Simulation summary

crystal, case, theory, assured hole Fermi surface complexity factor (HSE06), HSE06 minimum direct VB1–VB2 splitting near the VBM [eV]
half-Heusler LiZnSb, carriers: holes, "a calculation of masses (PBEsol's bands fitted to HSE06's, with spin-orbit coupling)", 2, 0.00